| Crystal | Symmetry | System | experiment | Functional | Result |
|---|---|---|---|---|---|
| GdCu5 | P6/mmm, #191 | - | - | r2SCAN | magnetic moment 1.24 Bohr magnetons per atom |
| Dy2NiCu2Ge5 | P4mm, #99 | - | - | r2SCAN | E_f -0.47 eV per atom |
| Tl(BF4)F2 | P2_1, #4 | - | - | r2SCAN+rVV10 | ρ 5.53 g/cm^3; E_compound − E_competing phases -1 meV/atom; atomization energy per atom 4.29 eV per atom |
| KNdTi2O6 | Amm2, #38 | - | - | r2SCAN | ρ 4.05 g/cm^3; E_compound − E_competing phases 62 meV/atom |
| Tl2TiF6 | P-3m1, #164 | - | - | PBE0 | computed bandgap 6.41 eV |
| Y2ThGe2 | P4/mbm | - | - | r2SCAN | ρ 7.22 g/cm^3; atomization energy per atom 5.16 eV per atom; density of states at the Fermi level 0.445 per eV per atom |
| SiHMe(NMe2)2, 100 °C | - | - | - | B3LYP-D3(BJ) energies with OrbMol vibrations in transition-state theory and a hole-coating simulation | log₁₀ θ (slower surface) -10.1 |
| SnEt3(NMe2), 300 °C | - | - | - | PBE-D3 | E_saddle (oxide) -0.70 eV; reaction energy E_rxn on the oxide substrate -0.70 eV; log₁₀ of the selectivity S for oxide 6.88; common logarithm of the pressure–time product needed to coat the hole, in Pa·s 1.55 |
| U3Fe2Si7 | Cmmm, #65 | - | - | r2SCAN | largest site-resolved magnetic moment 2.19 μB; magnitude of the spin polarization at the Fermi level 20 % |
| C point defect in the Al17Ga28In3N48 host | - | - | - | HSE (32% exact exchange) | formation energy relative to the unstrained binary compounds 39 meV per cation |
| CrBrCl | Cm, #8 | - | - | r2SCAN+rVV10 | largest site-resolved magnetic moment 3.42 μB; J_s 0.00 T; magnetic energy difference ΔE = E_other − E_FM (lowest-energy other order) -21 meV per magnetic atom |
| Ca3SbO | Pm-3m, #221 | (110) surface plane | - | PBE | surface energy 0.35 J/m2 |
| LiTlO2 | R-3m | - | - | r2SCAN | clamped-ion permittivity ε_∞ computed with the r2SCAN functional 4.73 |
| C15 LuRh2 | Fd-3m, #227 | (100) surface plane | - | PBE | surface energy 1.79 J/m2 |
| Ir6BeSn5B | P-62m, #189 | - | - | PBEsol, harmonic | lowest Γ-point optical phonon frequency (PBEsol, negative if imaginary) 73 cm^-1; highest zone-centre vibrational frequency in PBEsol neglecting LO–TO splitting 612 cm^-1; lowest phonon frequency at cell-doubling q-points (PBEsol, negative if imaginary) 50 cm^-1; largest imaginary phonon frequency from PBEsol (shown as negative, 0 if none) 0 cm^-1; maximum phonon frequency (PBEsol) 613 cm^-1; ⟨ω_ph⟩ from PBEsol 196 cm^-1 |
| MgCu4In | F-43m, #216 | - | - | r2SCAN | volume per atom 14.2 Å^3/atom |
| Li2PtCl6 | P-31m, #162 | - | - | HSE06 | computed smallest valence-to-conduction band separation at the same k-point 3.51 eV |
| PbMg(BO3)2 | R-3, #148 | - | - | r2SCAN | clamped-ion permittivity ε_∞ computed with the r2SCAN functional 3.83 |
| Rb4GeO4 | C2/c, #15 | - | - | r2SCAN | magnetic moment 0.00 Bohr magnetons per atom |
| BaPbGaF7 | P-1, #2 | - | - | r2SCAN | ρ 5.92 g/cm^3; E_compound − E_competing phases -5 meV/atom; atomization energy per atom 4.63 eV per atom |
| Li2CaMo2N4 | R-3m, #166 | - | - | r2SCAN | surface energy weighted by Wulff facet area fractions 0.52 J/m2; surface area fraction of the dominant form on the equilibrium crystal shape 82 %; equilibrium crystal shape (ECS) flatness 9.07; equilibrium crystal shape (ECS) elongation 1 |
| 3R-tungsten(IV) sulfide | - | - | smallest direct gap 2.06 eV (3R, 77 K, A exciton transition energy, exciton binding not added) | HSE06 | computed smallest valence-to-conduction band separation at the same k-point 2.30 eV |
| SrIrO3 on AO-ended BaZrO3 at +0% strain | - | - | - | HSE06 conduction edge with PBEsol band alignment | electron barrier height 2.31 eV |
| V2Si2O9 | C2/c | - | - | r2SCAN | clamped-ion permittivity ε_∞ computed with the r2SCAN functional 3.69 |